First-principles data

Within r2SCAN meta-GGA, Cr at the Ru(0001)/Ta-terminated WC-type TaN(0001) coincidence interface (one solute per 1.01 nm² of interface, lattice-matched at 16:13 surface cells with a 13.9° twist, mismatch strain of 2.2% and 2.2% taken up by TaN) (remark: not checked against measurements; an idealized interface, with no sites tried inside the TaN; the host has moments that may be an artifact; the conductor would break within itself first) is found to have a free-surface segregation energy of a solute from a substitutional site in bulk Ru to the Ru fracture surface (negative if bound) of -0.40 eV.